When a (10-10) slab of CoPt2Ni3 [P-3m1, No. 164] (4.6 Å thick) is calculated with r2SCAN meta-GGA, the workfunction is 5.0 eV.

When the (0001) surface of Pd3AuSn2Sb6 [R-3] (11.3 Å film) is calculated with HSE06 hybrid DFT, the workfunction is 4.3 eV.